First-principles data

Formula & Symmetry & System & Theory & Remark & Result \\
\hline
C$_{6}$H$_{10}$Cl$_{4}$N$_{4}$Pt & P$\bar{1}$, no. 2 & under 2 GPa pressure & r2SCAN+rVV10 & doubtful & hole eff. mass (directional harmonic avg.) 3.233 m_0 \\
NpCu$_{4}$Al$_{8}$ & I4/mmm, no. 139 & under biaxial strain of +4.5% in the (001) plane & PBEsol & - & unit-cell parameter a 9.132 Å; cell parameter along the c axis 4.927 Å; calculated density 5.716 g/cm^3; average nearest-neighbor distance ⟨d$_{NN}$⟩ 2.647 Å; shortest bond length from Np to its first coordination sphere 3.157 Å; distance from Np to its farthest first-shell neighbor 3.456 Å \\
FePt$_{12}$In$_{3}$ & P4/mmm, no. 123 & - & MACE-MPA-0 (machine-learned potential) & - & frequency of the lowest Γ-point optical mode (negative values denote imaginary frequencies) 39.67 1/cm \\
Ti6Ge2Si & P-62m & - & r²SCAN & - & V/N 16.0 Å^3/atom \\
Ti5W4Ir & P4/mmm & - & PBEsol & - & formation energy from the elements -0.16 eV per atom \\
KCaBi & P4/nmm, no. 129 & - & r²SCAN & - & frequency of the lowest Γ-point optical mode (negative values denote imaginary frequencies) 51.46 1/cm \\
HfB12 & Fm-3m & - & AM05 & - & calculated E$_{g}$ 0.00 eV \\
Rb$_{4}$NaLiB$_{2}$P$_{4}$ & Cm, no. 8 & - & r2SCAN+rVV10 & - & V/N 27.5 Å^3/atom \\
Sr$_{3}$MgFe$_{2}$O$_{9}$ & P$\bar{3}$m1, no. 164 & (0001) in-plane biaxial strain of -4.5%, no out-of-plane cell relaxation & PBEsol+U & - & magnetic moment per atom 0.00 μB per atom \\
ZrTiCo2 & Fm-3m & - & r²SCAN & - & magnetic moment per atom 0.46 μB per atom \\
IrIn$_{2}$ & Fddd, no. 70 & under biaxial strain of -1.5% in the (001) plane & HSE06 & - & DOS within ~0.4 eV of E$_{F}$ 0.377 states/eV per atom; E$_{strain}$ 7.191 meV per atom; half-trace of the in-plane stress tensor (compression negative) -3.906 GPa \\
ZrTa3Pt2Ge4 & P1 & - & SG4 & - & DOS within ~0.4 eV of E$_{F}$ 0.384 states/eV per atom \\